Calculated properties

* HfZrO₄ in Pc, #7, La_Zr–Sr_Hf pair, polar orthorhombic phase, Hf and Zr in alternate (001) planes, charge 0, spin 1/2, about C1 symmetry, nucleus: Zr with 7 O at 2.11 to 2.19 Å, 2.14 Å from the atom with the most spin: HSE06 hybrid DFT (remark: the defect's images may have set the spin's place; the isotropic part lacks core polarization) Zr-91 spin-dipolar hyperfine constant A_dip (A∥ = A_iso + 2A_dip) 0.31 MHz
* monoclinic ZrO₂, Nb_Zr–Sr_Zr pair, charge -2, spin 1/2, about C1 symmetry, nucleus: Zr with 7 O at 2.06 to 2.27 Å, 3.41 Å from the atom with the most spin: PBEsol on HSE06 geometries (remark: hardly checked against measurements for such a metal; the isotropic part lacks core polarization) Zr-91 spin-dipolar hyperfine constant A_dip (A∥ = A_iso + 2A_dip) -0.60 MHz
* ZrSiO₄ in I4₁/amd, #141, Hᵢ–Hᵢ pair, charge -1, spin 1/2, about C1 symmetry, nucleus: Zr with 8 O at 2.15 to 2.30 Å and 2 H at 2.29 to 2.46 Å, 3.63 Å from the atom with the most spin: DD-PBE0 on HSE06 geometries (remark: hardly checked against measurements for such a metal; this charge is never the stable one; the orbital term is left out, and may be large; the isotropic part lacks core polarization) Zr-91 spin-dipolar hyperfine constant A_dip (A∥ = A_iso + 2A_dip) 3.62 MHz
* monoclinic HfO2 in P21/c, C on O's site next to Zr on Hf's site, charge +3, spin 1/2, on the O site with 3 Hf at a mean 2.08 Å, about C1 symmetry, nucleus: Zr with 6 O at 2.01 to 2.22 Å and 1 C at 2.63 Å, part of the defect, 2.63 Å from the atom with the most spin: DD-PBE0 on HSE06 geometries (remark: the isotropic part lacks core polarization) Zr-91 spin-dipolar hyperfine constant A_dip (A∥ = A_iso + 2A_dip) -0.81 MHz